When Ca on Al's site next to Y on Al's site in wurtzite AlN (space group P63mc) (charge +1, spin 1, about Cs symmetry) is calculated with PBEsol on HSE06 geometries, the N↑ − N↓ summed over all Al atoms is 0.03 electrons, the N↑ − N↓ summed over all Ca atoms is 0.09 electrons, the N↑ − N↓ summed over all N atoms is 1.87 electrons and the N↑ − N↓ summed over all Y atoms is 0.01 electrons.